Computed values

Ta2HfC2 (space group #71)
functional: GGA-PBEsol
bulk modulus K: 231 GPa

Cu4YAs2 (space group #136)
functional: PET-OMAD-S (machine-learned potential)
bulk modulus K: 112 GPa